Calculated properties

- Mn cluster of 5 atoms on β-Si3N4(10-10) carrying 4.5 NH2/nm² and 4.5 NH/nm², before reaction with the surface: rev-vdW-DF2 (remark: the same calculation in r2SCAN+rVV10 missed its lab check; the flat form isn't level) E(heaped or upright) − E(flat-lying) -0.96 eV